DFT results

We ran PBEsol on orthorhombic Ga₃P₂N (Cmc2₁) (+1.6% uniaxial strain parallel to [001]) and found that its lattice parameter a is 10.83 Å, its b-axis length is 6.217 Å, its lattice parameter c is 6.000 Å, its calculated density is 4.687 g/cm3, its nearest-neighbor distance averaged over all atoms is 2.100 Å and its minimum first-shell coordination distance d_min of Ga is 1.969 Å.

We ran PBEsol on BiS2 (C2/m) (-1.6% uniaxial strain along [100]) and found that its lattice parameter a is 15.50 Å, its b-axis length is 4.021 Å, its lattice parameter c is 11.18 Å, its calculated density is 6.551 g/cm3, its nearest-neighbor distance averaged over all atoms is 2.452 Å and its minimum first-shell coordination distance d_min of S is 2.051 Å.

When orthorhombic W₃MoRu₂ (Amm2) (P = 4 GPa) is calculated with PBEsol, the lattice parameter a is 3.850 Å, the b-axis length is 3.857 Å, the lattice parameter c is 11.95 Å, the calculated density is 15.89 g/cm3, the nearest-neighbor distance averaged over all atoms is 2.681 Å and the minimum first-shell coordination distance d_min of Ru is 2.681 Å.

When orthorhombic Zn₄Te₂SSe (Amm2) (P = 6 GPa) is calculated with PBEsol, the lattice parameter a is 3.989 Å, the b-axis length is 7.984 Å, the lattice parameter c is 11.19 Å, the calculated density is 5.851 g/cm3, the nearest-neighbor distance averaged over all atoms is 2.376 Å and the minimum first-shell coordination distance d_min of Te is 2.516 Å.

We ran r2SCAN on a 2D sheet of WMoSe₃Te and found that its lattice parameter a is 3.375 Å, its b-axis length is 5.843 Å, its nearest-neighbor distance averaged over all atoms is 2.564 Å and its geometric thickness (center to center of the outermost atoms) is 3.531 Å.

When NiAg11Sn3Sb (Pm) (-2% biaxial strain in the (100) plane) is calculated with r2SCAN, the lattice parameter a is 5.320 Å, the b-axis length is 4.652 Å, the lattice parameter c is 11.84 Å, the calculated density is 9.771 g/cm3, the nearest-neighbor distance averaged over all atoms is 2.819 Å and the minimum first-shell coordination distance d_min of Sb is 2.604 Å.

We ran PBE+D3(BJ) on trigonal VSnS₂Se₂ (P3m1) and found that its lattice parameter a is 3.533 Å, its lattice parameter c is 11.79 Å, its calculated density is 5.103 g/cm3, its nearest-neighbor distance averaged over all atoms is 2.534 Å, its minimum first-shell coordination distance d_min of Sn is 2.545 Å and its longest Sn bond length in the first coordination shell is 2.547 Å.

When monoclinic Hf₅ZrN₆ (P2/m) (+1% isotropic strain within the (001) plane) is calculated with r2SCAN, the lattice parameter a is 5.599 Å, the b-axis length is 3.228 Å, the lattice parameter c is 7.779 Å, the calculated density is 12.61 g/cm3, the nearest-neighbor distance averaged over all atoms is 2.252 Å and the minimum first-shell coordination distance d_min of Zr is 2.315 Å.

When trigonal TiVS₄ (P3̄m1) (-2.4% isotropic strain within the (0001) plane) is calculated with PBE+D3(BJ), the lattice parameter a is 3.181 Å, the lattice parameter c is 11.23 Å, the calculated density is 3.832 g/cm3, the nearest-neighbor distance averaged over all atoms is 2.358 Å, the minimum first-shell coordination distance d_min of Ti is 2.374 Å and the longest Ti bond length in the first coordination shell is 2.374 Å.

We ran PBE on cubic SrTiO3 (Pm-3m) and found that its lattice parameter a is 3.941 Å, its calculated density is 4.977 g/cm3, its nearest-neighbor distance averaged over all atoms is 2.134 Å, its minimum first-shell coordination distance d_min of Ti is 1.971 Å and its longest Ti bond length in the first coordination shell is 1.971 Å. Measurements on it find a = 3.905 Å (cubic perovskite, bulk) and a density of 5.11 g/cm³ (theoretical full density).

When chalcopyrite-type zinc germanium phosphide is calculated with PBE, the lattice parameter a is 5.500 Å, the lattice parameter c is 10.84 Å, the calculated density is 4.049 g/cm3 and the nearest-neighbor distance averaged over all atoms is 2.365 Å. In experiments on ZnGeP2 (I-42d), a = 5.465, c = 10.708 Å (chalcopyrite, single crystal) and the density is 4.17 g/cm³ (chalcopyrite).

We ran PBEsol on orthorhombic W₂GeSi₃ (Amm2) (-1.5% isotropic strain within the (100) plane) and found that its lattice parameter a is 4.588 Å, its b-axis length is 4.498 Å, its lattice parameter c is 7.786 Å, its calculated density is 10.84 g/cm3, its nearest-neighbor distance averaged over all atoms is 2.576 Å and its minimum first-shell coordination distance d_min of W is 2.573 Å.

We ran PBEsol on monoclinic CoNi₃Ge₂Si₂ (Pm) (+1% isotropic strain within the (001) plane) and found that its lattice parameter a is 5.345 Å, its b-axis length is 3.291 Å, its lattice parameter c is 5.667 Å, its calculated density is 7.271 g/cm3, its nearest-neighbor distance averaged over all atoms is 2.294 Å and its minimum first-shell coordination distance d_min of Ge is 2.324 Å.

When Cd3Be3SSe5 (P3m1) (-3% biaxial strain in the (0001) plane) is calculated with PBE, the lattice parameter a is 3.830 Å, the lattice parameter c is 20.39 Å, the calculated density is 5.071 g/cm3, the nearest-neighbor distance averaged over all atoms is 2.330 Å, the minimum first-shell coordination distance d_min of Se is 2.205 Å and the longest Se bond length in the first coordination shell is 2.630 Å.

When hexagonal Tb₈FeAl₃ (P6₃mc) is calculated with PBE, the lattice parameter a is 10.26 Å and the lattice parameter c is 6.832 Å.

We ran r2SCAN on MgIr2Si (Fm-3m) and found that its lattice parameter a is 5.981 Å, its calculated density is 13.56 g/cm3 and its nearest-neighbor distance averaged over all atoms is 2.590 Å.

When hexagonal WTiC₂ (P6̄m2) is calculated with PBEsol, the lattice parameter a is 3.579 Å, the lattice parameter c is 4.233 Å, the calculated density is 9.044 g/cm3 and the nearest-neighbor distance averaged over all atoms is 2.066 Å.

When tetragonal Na₂MgVF₈ (I4̄) is calculated with PBE+U, the lattice parameter a is 5.262 Å and the lattice parameter c is 10.90 Å.

When rhombohedral Ga₅P₄As (R3m) (+0.8% uniaxial strain parallel to [11̄00]) is calculated with PBEsol, the lattice parameter a is 3.898 Å, the lattice parameter c is 47.41 Å, the calculated density is 4.395 g/cm3, the nearest-neighbor distance averaged over all atoms is 2.363 Å, the minimum first-shell coordination distance d_min of Ga is 2.352 Å and the longest Ga bond length in the first coordination shell is 2.444 Å.

When rhombohedral CoZnAsBr (R3m) (-1.2% isotropic strain within the (0001) plane) is calculated with PBEsol, the lattice parameter a is 3.456 Å, the lattice parameter c is 22.26 Å, the calculated density is 6.038 g/cm3, the nearest-neighbor distance averaged over all atoms is 2.309 Å, the minimum first-shell coordination distance d_min of Br is 2.369 Å and the longest Br bond length in the first coordination shell is 2.587 Å.

When rhombohedral Ga₂TeS (R3̄m) is calculated with PBE, the lattice parameter a is 3.965 Å, the lattice parameter c is 19.41 Å, the calculated density is 5.637 g/cm3 and the nearest-neighbor distance averaged over all atoms is 2.759 Å.

When rhombohedral GaAlP₂ (R3m) (-1.5% isotropic strain within the (112̄0) plane) is calculated with PBEsol, the lattice parameter a is 3.824 Å, the lattice parameter c is 18.61 Å, the calculated density is 3.312 g/cm3, the nearest-neighbor distance averaged over all atoms is 2.339 Å, the minimum first-shell coordination distance d_min of Ga is 2.339 Å and the longest Ga bond length in the first coordination shell is 2.355 Å.

When Sn4SeTe3 (P4/mmm) (-3% biaxial strain in the (001) plane) is calculated with PBEsol, the lattice parameter a is 4.255 Å, the lattice parameter c is 12.46 Å, the calculated density is 6.893 g/cm3, the nearest-neighbor distance averaged over all atoms is 3.003 Å, the minimum first-shell coordination distance d_min of Te is 3.009 Å and the longest Te bond length in the first coordination shell is 3.240 Å.

When trigonal Cd₂SSe (P3m1) (+1.5% uniaxial strain parallel to [0001]) is calculated with PBEsol, the lattice parameter a is 4.183 Å, the lattice parameter c is 6.969 Å, the calculated density is 5.280 g/cm3, the nearest-neighbor distance averaged over all atoms is 2.553 Å, the minimum first-shell coordination distance d_min of Cd is 2.529 Å and the longest Cd bond length in the first coordination shell is 2.645 Å.